Calculations on neutral Ni on the N site in La2NiN2 [#139] (25-atom supercell, referenced to the pure elements) with SevenNet-l3i5 (machine-learned potential) yield a formation energy of 3.36 eV.
With r2SCAN+SOC, we obtain for a neutral Ba vacancy in BaLaTe2 [R3m] (28-atom cell, from the pure elements) (remark: doubtful: it includes the strain energy of another functional's geometry) a formation energy of 1.67 eV.
Calculations on a neutral vanadium vacancy (next to 1 Ti and 7 V) in TiV7 [#166] (Ti-rich environment, 32 atoms per supercell) with DFT (r2SCAN) yield a formation energy of 1.96 eV.
Calculations on a neutral Mg vacancy (next to 12 Mg) in Mg3Hf2 [#166] (Mg-rich environment, 35 atoms per supercell) with DFT (r2SCAN) yield a formation energy of 0.84 eV.
With DFT (r2SCAN), we obtain for a neutral native Ca interstitial in alpha-CaB2H8 [#70] (44-atom supercell, referenced to the pure elements) a formation energy of 1.41 eV.
Calculations on neutral Au on the Ag site in Au3Ag2Bi3 [#193] (32-atom supercell, referenced to the pure elements) with DFT-PBEsol yield a formation energy of 0.03 eV.
Calculations on neutral interstitial H in V2Pd [#227] (V-rich environment, 24 atoms per supercell) with DFT-PBEsol yield a formation energy of 0.05 eV.
Calculations on a neutral I vacancy (next to 1 Rb and 5 Tl) in RbTl3I4 [Cmmm] (32-atom cell, from the pure elements) with DFT-PBEsol yield a formation energy of 2.89 eV.
With r2SCAN+D3(BJ)-ATM, we obtain for neutral Cu on the Y site in Mg3Y3CuGe2 [#189] (27-atom supercell, referenced to the pure elements) a formation energy of 3.04 eV.
With DFT (LDA), we obtain for a neutral O vacancy (next to 1 Ir) in LiIrBi2O6 [R3] (30-atom cell, from the pure elements) (remark: doubtful: it includes the strain energy of another functional's geometry) a formation energy of 3.69 eV.
With r2SCAN+SOC, we obtain for neutral interstitial H in Ba3Nb4O12 [#229] (38-atom supercell, referenced to the pure elements) (remark: doubtful: it includes the strain energy of another functional's geometry) a formation energy of 0.97 eV.
With r2SCAN+SOC, we obtain for neutral Nb on the Ru site in NbRuPt2 [#123] (32-atom supercell, referenced to the pure elements) a formation energy of -0.03 eV.
With hybrid DFT (HSE06), we obtain for a neutral C-on-N antisite (site 1 of 2) in Zr8Ge2C3N3 [P-3m1] (48-atom cell, from the pure elements) (remark: doubtful: it includes the strain energy of another functional's geometry) a formation energy of 1.23 eV.
With DFT (LDA), we obtain for neutral As on the Ga site (site 3 of 3) in Ga3Al4P2As5 [#160] (56-atom supercell, referenced to the pure elements) (remark: doubtful: it includes the strain energy of another functional's geometry) a formation energy of 2.02 eV.
With hybrid DFT (HSE06), we obtain for a neutral Ru vacancy (14-fold site) in Ru2CoNi2Al3 [#160] (32-atom supercell, referenced to the pure elements) (remark: doubtful: it includes the strain energy of another functional's geometry) a formation energy of 1.02 eV.
With DFT (r2SCAN), we obtain for a neutral native O interstitial in Sr2ScTiO6 [#12] (30-atom supercell, referenced to the pure elements) a formation energy of 0.42 eV.
With mBEEF, we obtain for a neutral In vacancy (site 3 of 3) in In5GaP4Sb2 [#21] (24-atom supercell, referenced to the pure elements) (remark: doubtful: it includes the strain energy of another functional's geometry) a formation energy of 3.67 eV.
With PET-OMAD-S (machine-learned potential), we obtain for neutral Mo on the W site in TiTaWMo [#216] (32-atom supercell, referenced to the pure elements) a formation energy of -0.23 eV.
With PET-OMat-S (machine-learned potential), we obtain for neutral Mg on the Rh site in Mg2RhAl3 [#194] (36-atom supercell, referenced to the pure elements) a formation energy of 3.13 eV.
With DFT-PBEsol, we obtain for a neutral O vacancy (site 2 of 4) in LiNiSO4F [P-1] (32-atom cell, from the pure elements) a formation energy of 2.79 eV.
With hybrid DFT (HSE06), we obtain for a neutral Se vacancy in CuGaSnSe4 [#82] (35-atom supercell, referenced to the pure elements) (remark: doubtful: it includes the strain energy of another functional's geometry) a formation energy of 1.87 eV.
Calculations on a neutral Zr vacancy in ZrWN [#129] (24-atom supercell, referenced to the pure elements) with hybrid DFT (HSE06) (remark: doubtful: it includes the strain energy of another functional's geometry) yield a formation energy of 2.27 eV.
Calculations on a neutral native Ga interstitial in InGa7P2As6 [#35] (32-atom supercell, referenced to the pure elements) with hybrid DFT (HSE06) (remark: doubtful: it includes the strain energy of another functional's geometry) yield a formation energy of 3.68 eV.
With DFT-PBEsol, we obtain for a neutral Cu vacancy (6-fold site) in Ag7Cu3 [#166] (Cu-rich environment, 40 atoms per supercell) a formation energy of 1.19 eV.